Calculated properties

hydroxylated α-Al$_2$O$_3$(0001) surface with 15.3 bridging OH groups per nm², band of the O-H stretch of hydrogen-bonded OH bonded to two Al (the highest in wavenumber of 4 such; one mode per cell) at the reacting site before the step O-H* + O-MoF5* → (O)2MoF4* + HF (earlier: MoF6 binds at O-H and loses F as HF), 1.4 nm² per periodic cell by r2SCAN+rVV10 -> mean length of the bonds involved in the stretch 0.958 Å, bond-projected interatomic force constant in Cartesian coordinates 50.3 eV/Å², H···F hydrogen bond distance 1.98 Å
Si(001)-(2×1) slab with the remaining surface sites passivated by hydrogen, band of the antisymmetric Ge-H stretch of GeH3 bonded to Si (mixed with the antisymmetric Ge-H stretch of GeH3 bonded to Ge; 2 modes per cell) at the reacting site after the step Ge2H6(g) → GeH3* + GeH3* (at neighbouring atoms of two dimers in one row (bare Si and bare Ge)), 2.4 nm² per periodic cell by rev-vdW-DF2 (remark: the product may have lower forms) -> mean length of the bonds involved in the stretch 1.542 Å
amorphous SiO2 with 4.1 OH per nm², band of the antisymmetric Si-O stretch of O bonded to two Si (one mode per cell) at the reacting site after the step O-H* + Si2Cl6 → O-Si(SiCl3)Cl2* + HCl (SiCl3 = trichlorosilyl), 1.5 nm² cell by r2SCAN+rVV10 (remark: one small patch, and a learned potential made the glass; the product may have lower forms) -> mean length of the bonds involved in the stretch 1.613 Å, bond-projected interatomic force constant in Cartesian coordinates 27.3 eV/Å²
β-Si$_3$N$_4$(0001) (NH$_2$: 6.0 nm⁻², NH: 6.0 nm⁻²), band of the N-H stretch of weakly hydrogen-bonded NH bonded to two Si (3 modes per cell) at the reacting site before the step N-H* + Hf(OMe)4 → N-Hf(OMe)3* + MeOH, 1.5 nm² per periodic cell by r2SCAN+rVV10 -> mean length of the bonds involved in the stretch 1.021 Å, bond-projected interatomic force constant in Cartesian coordinates 38.1 eV/Å², H···N hydrogen bond distance 2.24 Å
bare monoclinic HfO2(-111), band of the symmetric N-C stretch of CH3 bonded to N (mixed with the rock of CH3 bonded to N; one mode per cell) at the reacting site after the step SiMe3(NMe2) → SiMe3* + NMe2*, 1.3 nm² cell by rev-vdW-DF2 (remark: the product may have lower forms) -> mean length of the bonds involved in the stretch 1.482 Å
bare Ru(0001), band of the B-F stretch of F bonded to B and Ru (one mode per cell) at the reacting site before the step F* + BF2* → BF3 (earlier: BF3 dissociates at its bond to F), 1.0 nm² cell by rev-vdW-DF2 -> mean length of the bonds involved in the stretch 1.388 Å
Ge(110) slab with H atoms on the remaining surface sites, band of the Ge-H stretch of GeH bonded to three Ge (one mode per cell) at the reacting site before the step AsH3(g) → AsH2* + H* (at two bonded surface atoms (bare Ge and bare Ge)), 1.4 nm² per periodic cell by DFT-PBEsol -> mean length of the bonds involved in the stretch 1.558 Å
AlN(10-10), with one NH2 on each top Al and one H on each top N, band of the C-H stretch of CH3 bonded to N (the 3rd highest in wavenumber of 3 such; one mode per cell) at the reacting site after the step N-H* + Hf(NMe2)4 → N-Hf(NMe2)3* + HNMe2, 0.9 nm² cell by r2SCAN+rVV10 (remark: the product may have lower forms) -> mean length of the bonds involved in the stretch 1.108 Å
otherwise hydrogen-covered (11$\bar{2}$0) face of 4H-SiC, band of the Si-H stretch of SiH bonded to three C (the higher in wavenumber of 2 such; 2 modes per cell) at the reacting site after the step SiH4(g) → SiH3* + H* (at two bonded surface atoms (bare Si and bare C)), 1.1 nm² per periodic cell by r2SCAN+rVV10 (remark: the product may have lower forms) -> mean length of the bonds involved in the stretch 1.481 Å, bond-projected interatomic force constant in Cartesian coordinates 16.2 eV/Å²